Calculated properties

Ta$_2$Cu$_2$Si$_2$AsP (space group No. 99) was studied in AM05, where its heat of formation equals -0.39 eV atom⁻¹.